First-principles data

crystal  symmetry  method  remark  highest phonon wavenumber at q = 0 (without LO–TO splitting) [1/cm]
InTi2C  P63/mmc, no. 194  MACE-MPA-0 (machine-learned potential)  without LO-TO splitting  521
NbZn  P4/mmm  PET-MAD-S 1.6 (machine-learned potential)  without LO-TO splitting  242